compound  system  theory  remark  lg k, k in s⁻¹, from an intermediate at 25 °C  lg k, k in s⁻¹, from an intermediate at 250 °C  lg k, k in s⁻¹, from an intermediate at 600 °C
amorphous SiO2 surface with 1.4 free OH/nm²  etch step (*O)2SiF2 + HF(g) + NH3(g) → (*O)SiF3 + *OH + NH3(g) (HF breaking the Si-O back bond, with NH3 as the proton's relay; once the site has reacted with 1 HF), Si site, starting coordination 2 F (1.58, 1.58 Å) + 2 O (1.59, 1.61 Å), rupture of the 1.59 Å bond, lateral cell area 1.45 nm²  transition-state theory on HSE06-D3(BJ)//r²SCAN+rVV10 with a ωB97M-V cluster correction  r2SCAN+rVV10 missed its lab check on barriers; a barrierless path may exist; one patch of a glass that a learned potential made; one site of one small amorphous model; other bonds change too; the products lie above the transition state; the saddle may be that of another motion; the surface is metastable, as it has a lower form  3.0  7.9  10.5